Calculated properties

| crystal | symmetry | system | functional | remark | result |
|---|---|---|---|---|---|
| SiHCl3* → SiCl3* + H* on CoSi2(111), Si-terminated, 1.8 PF3 nm⁻² precoverage | - | slab area 1.12 × 10⁻¹⁴ cm² per cell | optB88-vdW//rev-vdW-DF2 | the same calculation in rev-vdW-DF2 missed its lab check on clean surfaces' barriers; DFT didn't follow the whole path | energy barrier for the surface reaction from the adsorbed initial state 0.76 eV; transition-state energy referenced to the vapor-phase reactant 0.12 eV; transition-state destabilisation relative to the clean surface, both energies referenced to the gas (positive = less stable) -0.08 eV |
| m-hafnium oxide | - | W replacing Hf paired with the O vacancy, on the 3-fold Hf-coordinated O site (mean O–Hf 2.08 Å), magnetic moment 2 μB in the +2 charge state and 1 μB in the +1 state, metastable configuration for charges +2 and +1 | HISS | - | mass-weighted structural difference ΔQ = (Σ m_i ΔR_i²)^½ between charge states +2 and +1 3.65 amu^½ Å; peak atomic displacement for the +2/+1 charge-state pair 0.19 Å |
| CH3NH2* → CH3NH* + H* step on a θ-CuAl2(101) slab with mixed Al/Cu termination | - | - | rev-vdW-DF2 | not checked against measurements | reaction energy E_rxn, non-interacting separate adsorbates -0.27 eV |
| the aqueous cleavage of the Zr-O bond of Zr(OH)3-OZr(OH)3 (a cluster model of ZrO2) by F⁻ | - | 1 further explicit water, etchant at 1 mol/L, a path on which the metal first binds the new group | ωB97M-V/C-PCM//B3LYP-D4 | this method missed its lab check; the metal has fewer neighbors than in many solids, so may react far more easily than its film; the metal may hold too few waters; with so few waters the barrier may be far off; ωB97M-V's barriers on metals are below measured ones; forms with a further bridge, which can be much lower, were left out | ΔG‡(25 °C, largest rise from reactants or any earlier minimum) 74.8 kJ mol⁻¹; per-bond log10 TST rate (rate in s⁻¹) for 1 M etchant at T = 25 °C -0.3 |
| reaction Cu(hfac)(vtms)(g) + 7/2 N2O(g) → Cu(s) + vtms(g) + 5/4 CF4(g) + 7/4 CO2(g) + 2 CO(g) + 7/2 N2(g) + HF(g) | - | hfac: hexafluoroacetylacetonate, vtms: vinyltrimethylsilane, SiC5H12 | r2SCAN+rVV10//rev-vdW-DF2 | this method missed its lab check, putting depositions too far uphill | reaction energy from total electronic energies -7.33 eV; free energy change of the reaction at 200 °C, 1 bar of each gas -12.21 eV; free energy change of the reaction at 300 °C, 1 bar of each gas -13.13 eV; free energy change of the reaction at 400 °C, 1 bar of each gas -14.05 eV |
| gaseous PtCl2(CO) | - | name: carbonyldichloroplatinum | binary-encounter-Bethe (BEB) theory on G0W0 levels//ωB97X-D3(BJ) | not checked against measurements | peak electron-impact TICS 15.6 Å²; electron energy at the peak of the ionisation cross section 76 eV |
| 4H-SiC | P63mc | N on C's site next to a vacancy of C, on the hexagonal site of C and the quasi-cubic site of C, net spin 0 μB at charge +1 and 1 μB at charge 0, in a metastable form at charge 0 | HISS | such values missed their lab check | relaxation energy in charge state +1, from the equilibrium geometry of charge state 0 0.81 eV; Huang–Rhys factor on the q = +1 potential energy surface, starting from the q = 0 structure 22; effective phonon energy at charge +1, +1/0 configuration coordinate 34 meV; relaxation energy in charge state 0, from the equilibrium geometry of charge state +1 0.65 eV; Huang–Rhys factor on the q = 0 potential energy surface, starting from the q = +1 structure 20; effective phonon energy at charge 0, +1/0 configuration coordinate 30 meV |
| SiBr2I* scission to SiBrI* + Br* on Si-terminated ZrSi2 (021) (axis convention c < a < b) | - | - | RPBE//rev-vdW-DF2 | the saddle is mainly another motion than the bond's breaking | energy barrier for the surface reaction from the adsorbed initial state 0.24 eV |
| wurtzite AlN | P63mc | C on N's site next to Mg on Al's site, charge 0, spin 1, about Cs symmetry, nucleus: C with 3 Al at 1.95 to 2.03 Å and 1 Mg at 2.24 Å, part of the defect and with the most spin | PBEsol on HSE06 geometries | the ground state is unsure | isotropic ¹³C hyperfine coupling constant 25.8 MHz; ¹³C anisotropic hyperfine parameter b (A∥ = a + 2b) -26.1 MHz; net spin within the atom's Voronoi cell 1.146 electrons |
| TaN (tantalum nitride) | P-6m2 | Ar at a vacancy trap on the Ta sublattice, argon with 6 N and 8 Ta in its coordination shell | DFT-r2SCAN | - | minimum Ar-N distance 2.44 Å; minimum Ar-Ta distance 2.85 Å; off-center displacement of Ar from the vacancy at the nearest ideal Ta site 0.00 Å |
| NiSi | Pnma | Sc on Ni's site | RPBE on r2SCAN geometries | not checked against measurements | heat of solution of scandium (references: bulk Sc and bulk Ni) 1.90 eV |
| InGaZnO4 | P2/m | N on O's site next to interstitial H, with its cations ordered, on the O site with 2 Ga + 2 Zn neighbours at a mean 2.03 Å, net spin 1 μB at charge +3 and 0 μB at charge +2, in a metastable form at charge +2 | DFT-HSE06 | one charge is never the lowest (negative U); the pair isn't bound at some charges | mass-weighted structural difference ΔQ = (Σ m_i ΔR_i²)^½ between charge states +3 and +2 3.32 amu^½ Å; peak atomic displacement for the +3/+2 charge-state pair 0.25 Å |
| wurtzite gallium nitride | - | Be replacing Ga paired with P replacing N, charge state 0, total spin 1/2, point group approx. Cs | PBEsol on HSE06 geometries | - | summed spin population Σρ(Be) 0.06 electrons; summed spin population Σρ(Ga) 0.07 electrons; summed spin population Σρ(N) 0.50 electrons; summed spin population Σρ(P) 0.38 electrons |
| bare bixbyite In2O3(111) | - | etch step *InF2 + HF(g) → *InF2-F + H (on 1 O), where F is shared with In and In (HF splitting its H-F bond; once the site has reacted with 2 HF), 1.78 nm² cell | rev-vdW-DF2//r2SCAN+rVV10 | not checked against measurements | adsorption energy E_ads before reaction (negative = exothermic) -1.04 eV; reaction energy from separated reactants to product -0.03 eV |
| (101)-oriented α-cristobalite SiO2 with a single-silanol surface concentration of 4.9 × 10¹⁴ cm⁻² | - | O atom (in CH3AlClO3; bonded to H and O; accepting an H bond from O, donating an H bond to O) of the adsorbed product of the step O-AlMeCl* + O3 → O-AlCl(CH2-OOOH)* (earlier: AlMe2Cl monomer binds at O-H and loses Me as CH4), adsorbed at an areal density of 0.61/nm² | r2SCAN ΔSCF on r2SCAN+rVV10 geometries | not checked against measurements; the product may have lower forms; less sure, as electrons probably drifted into a level that the hole pulls down | O 1s binding energy shift relative to O bonded to O in gas-phase O3 -2.30 eV; O 1s binding-energy shift due to final-state effects (relative to O bonded to O in O3 gas) -1.86 eV |
| NiAl (nickel monoaluminide) | Pm-3m | boron atoms randomly occupying aluminum lattice sites, concentration 24% on the aluminum sublattice, 11.8 per 100 sites overall | r2SCAN on PBEsol geometries | the lattice partly rebuilt itself on relaxing; not fully relaxed | estimated relative weight of Ni states in the Fermi-level PDOS 89 %; estimated relative weight of Al states in the Fermi-level PDOS 7 %; estimated relative weight of B states in the Fermi-level PDOS 4 % |
| diamond (carbon) | - | substitutional Ru, +1 charge state with 1 unpaired e⁻ | DFT-r2SCAN | rough, as its electronic state depends on the k-points | separation between the ruthenium atom and each of its 4 nearest carbon atoms 1.83 Å |
| clean Rh(111) | - | Si atom (in Cl3Si; bonded to 3 Cl, and to 2 Rh of the surface) of the adsorbed product of the step SiCl4 → SiCl3* + Cl*, adsorbed at an areal density of 1.01/nm² | r2SCAN on r2SCAN+rVV10 geometries | the product may have lower forms | ground-state QTAIM charge of Si 2.25 e; net Bader charge of the core-ionized silicon atom, core-hole charge included 1.35 e; Bader electrons gained by the adsorbate upon core-hole creation (overestimates the charge transfer) 1.24 |
| clean Ru(0001) | - | O atom (bonded to C, and to Ru of the surface; accepting an H bond from O) of intact adsorbed 2,2,6,6-tetramethyl-3,5-heptanedione (enol), adsorbed at an areal density of 0.63/nm² | RPBE ΔSCF on r2SCAN+rVV10 geometries | its lab check passed, but had no case like this | O 1s core-level binding energy relative to E_F (calibrated against one experimental peak) 530.55 eV |
| amorphous SiO2 with one OH group to six Si (modelled as Si36O75H6) | - | one Cl2 molecule | transition-state theory on r2SCAN on r2SCAN+rVV10 geometries | not checked against measurements; the glass is a bond-switching model; uncertain by an order of magnitude or more; a real film may be far more permeable; in some cells a lower path may be missing, or counted from a lower form of the glass | base-10 logarithm of the dilute-gas permeability P in mol/(m s Pa) at 200 °C, median across 5 cells -34.0; base-10 logarithm of the dilute-gas permeability P in mol/(m s Pa) at 400 °C, median across 5 cells -28.4 |
| cerium-doped Ga2O3 in the α (R-3c) phase (Ce on 3.12% of Ga sites, 1.3×10²¹ Ce atoms per cm³) | - | periodically doped with neutral impurities, r2SCAN cell parameters from before doping, excluding SOC | TASK on r2SCAN geometries | not checked against measurements; dopant states pin the Fermi level, so the carrier count is an estimate | VBM shift upon doping, with host-core alignment -0.033 eV; spectral weight P_Km(k) of the valence band edge state 80 %; cerium character of the valence band edge 1.4 %; difference in valence band edge energy between spin channels (minority minus majority) 0.002 eV; doping-induced conduction band edge shift (aligned at the host cores) 0.120 eV; Bloch character retained by the conduction band edge 91 % |
| interstitial F at the metastable form of the coincidence interface of C54 TiSi2(001) with N-terminated TiN(111) | - | area per solute 1.38 nm², commensurate at 7:19 surface cells, twist angle of 4.2°, in-plane strains of -3.1% and -3.6% in TiN, lattice axes labelled a < b < c | DFT-r2SCAN | this method missed its lab check; an idealized interface, with no sites tried inside the TiN; the clean interface may be only metastable; the fracture surfaces are metastable; the host has moments that may be an artifact; the conductor would break within itself first | Rice-Wang strengthening energy per solute atom (positive = strengthening, negative = embrittling), solute remaining on the TiN surface -0.72 eV; solute-induced change in the work of separation per unit area, with the solute left on the TiN fracture surface -0.08 J m⁻² |
| reaction Si(OH)3-SiH2F + H2O (Si-Si cleavage, aqueous, Si cluster model) | - | microsolvated by 3 additional waters, in pure water, associative channel | ωB97M-V/SMD//B3LYP-D4 | this method missed its lab check | ΔG_PC relative to isolated reactants (T = 25 °C) -108.2 kJ mol⁻¹ |
| reaction MoO2(acac)2(g) + 1/3 H2O(g) → Mo(s) + 19/3 CO(g) + 11/3 CH4(g) | - | acac: acetylacetonate | r2SCAN+rVV10//rev-vdW-DF2 | this method missed its lab check, putting depositions too far uphill | reaction energy from total electronic energies 7.67 eV; free energy change of the reaction at 200 °C, 1 bar of each gas 0.72 eV; free energy change of the reaction at 300 °C, 1 bar of each gas -0.58 eV; free energy change of the reaction at 400 °C, 1 bar of each gas -1.87 eV |
| BN (boron nitride) | F-43m | B-on-N antisite defect, charge +1, spin 1/2, about Cs symmetry, nucleus: B with 3 N at 1.52 to 1.54 Å and 1 B at 1.73 Å, 1.73 Å from the atom with the most spin | DFT-HSE06 | the ground state is unsure; in a test radical the isotropic part was over 25% off the all-electron value | smallest-magnitude principal value of the ¹¹B hyperfine tensor 33.0 MHz; ¹¹B principal hyperfine component A_2 (intermediate in magnitude) 33.3 MHz; largest-magnitude principal value of A(¹¹B) 103 MHz; core spin-polarisation contribution to the ¹¹B Fermi contact term -26.2 MHz |
| cubic gallium phosphide | - | Ag replacing Ga, total magnetic moment 1 μB for q = -1 and 0 μB for q = -2 | HISS | this method missed its lab check | (-2/-1) level relative to the valence band maximum 0.97 eV; (-2/-1) level's depth below the conduction band minimum 1.57 eV |
| one Mg atom on a perfect GaSe monolayer without a substrate | - | - | r2SCAN+rVV10 | this method missed its lab check; a lower state that displaces an atom of the sheet isn't counted | depth of the deepest binding site below the free-atom energy (positive if bound) 0.14 eV; formation energy at the most stable site, referenced to bulk Mg 1.68 eV |
| amorphous HfO2 on an amorphous Al2O3 substrate | - | O atom (bonded to 2 Al at 1.74 to 1.76 Å with an angle of 112°; 3.4 Å from the defect's centre; 4.8 Å into the amorphous Al2O3 from the other interface) at an O vacancy (charge 0; 5.1 Å into the amorphous Al2O3 from the interface) in a stack | r2SCAN ΔSCF on HSE06 geometries | atoms' shifts narrowly missed their lab check; one small model of the interface | change in the same atom's O 1s binding energy on introducing the defect -0.05 eV |
| single In atom on unsupported pristine single-layer graphene at 2% equibiaxial tensile strain | - | - | rev-vdW-DF2 on r2SCAN+rVV10 geometries | the same calculation in r2SCAN+rVV10 missed its lab check; may not be converged | depth of the deepest binding site below the free-atom energy (positive if bound) 1.12 eV; transition-state energy relative to the isolated atom, for passage through the sheet 10.24 eV |
| a 4-atom Mg cluster on bare MgO(100) | - | unreacted with the surface | HSE06+D3(BJ)//r2SCAN+rVV10 | the same calculation in r2SCAN+rVV10 missed its lab check; a larger cell may hold a lower, longer shape | E(heaped or upright) − E(flat-lying) -0.07 eV |
| corundum (alumina) | - | Na replacing Al, total magnetic moment 3 μB for q = +1 and 2 μB for q = 0 | DFT-r2SCAN | the spin is unsure; from an extrapolated curve; such values missed their lab check | relaxation energy in charge state +1, from the equilibrium geometry of charge state 0 0.58 eV; Huang–Rhys factor on the q = +1 potential energy surface, starting from the q = 0 structure 8.0 |
| clean InP(110) | - | neutral Mg atom on In's site, 1.47 nm² cell | HSE06-D3(BJ)//r2SCAN+rVV10 | r2SCAN+rVV10 missed its lab check; its electronic state is in doubt | energy change on moving the atom from the sixth layer to the top layer -0.37 eV; segregation energy from the sixth atomic layer to the second atomic layer, negative if favourable 0.00 eV; E(layer 3) − E(layer 6) -0.04 eV; layer-6-to-layer-4 segregation energy, negative values favour segregation -0.02 eV |